Crystal  System  Functional  Remark  Segregation energy at the most stable site, relative to a substitutional site in bulk Rh (negative = favorable segregation) [eV]
Pt at the fcc Rh Σ5 (210)[001] symmetric tilt GB  area per solute atom of 0.81 nm²  RPBE  the same calculation in r2SCAN missed its lab check  -0.25